{"compound": "Y5ScSb6", "space_group": "C2/m", "system": "neutral Y vacancy (site 1 of 3), 36-atom cell, from the pure elements", "method": "PBEsol", "formation energy [eV]": 4.79}
{"compound": "BaIn3Bi2(110) slab", "space_group": "C2/m", "system": "15.9-Å-thick slab", "method": "PBEsol", "work function [eV]": 3.44}
{"compound": "Be2SeTe(110) slab", "space_group": "I-42d", "system": "5.7-Å-thick slab", "method": "WC", "ionization energy [eV]": 5.74}
{"compound": "L12 Co3Pd", "method": "MACE-MPA-0 (machine-learned potential)", "volume [Å³ per atom]": 12.2}
{"compound": "BaZrIr(100) slab", "space_group": "P4/nmm", "system": "11.7-Å-thick slab", "method": "PBEsol", "work function [eV]": 2.85}
{"compound": "FePt5Zn4", "space_group": "P4/mmm", "method": "optB88-vdW", "remark": "doubtful: it includes the strain energy of another functional's geometry", "formation energy [eV per atom]": -0.53}
{"compound": "CdHg4S5(010) slab", "space_group": "Cm", "system": "4.2-Å-thick slab", "method": "r2SCAN", "electron affinity [eV]": 4.21}
{"compound": "SnTeS4", "space_group": "P2/m", "system": "2D sheet, thickness of 4 layers", "method": "HSE12s", "ionization energy [eV]": 6.29}
{"compound": "ScPdAuCu", "space_group": "I-4m2", "system": "Ni-for-Pd substitution, 1 out of 8", "method": "optPBE-vdW", "remark": "doubtful: it includes the strain energy of another functional's geometry", "substitution energy [eV]": 0.74}
{"compound": "TiWRu3CoNi2", "space_group": "P-4m2", "method": "PBEsol", "volume [Å³ per atom]": 12.6}
{"compound": "FrNbOBr4", "space_group": "C2", "system": "N-for-O substitution, 1 out of 5", "method": "PBEsol", "net spin moment of the cell [μB]": 1, "largest spin moment on one atom [μB]": 0.347}
{"compound": "Sc3Pt4In", "space_group": "R-3m", "system": "neutral In monovacancy, vs. pure elements, 32 atoms/cell", "method": "HSE06", "remark": "doubtful: it includes the strain energy of another functional's geometry", "formation energy [eV]": 2.27}
{"compound": "Mg2Ga(10-10) slab", "space_group": "R32", "system": "4.6-Å-thick slab", "method": "HSE12", "remark": "doubtful", "density of states within about 0.2 eV of the Fermi level [states/eV per atom]": 0.325}
{"compound": "LiVO2", "space_group": "I41/amd", "system": "neutral Li-on-V antisite, 32-atom cell", "method": "r2SCAN", "remark": "doubtful: the run may have ended in a false, metastable or unconverged electronic or spin state", "density of states within about 0.4 eV of the Fermi level [states/eV per atom]": 0.409, "spin polarisation near the Fermi level [%]": 4.22, "net spin moment of the cell [μB]": 1.781, "largest spin moment on one atom [μB]": 1.520}
{"compound": "SnGe11", "space_group": "P-4m2", "system": "neutral Ge monovacancy (site 4 of 6), supercell size: 24 atoms", "method": "PBEsol", "calculated gap between filled and empty levels [eV]": 0.000}
{"compound": "La3Ni4Si2", "space_group": "C2/m", "system": "(010) surface, 8.0 Å film", "method": "HSE06", "remark": "doubtful: it includes the strain energy of another functional's geometry", "surface energy [J/m²]": 1.39}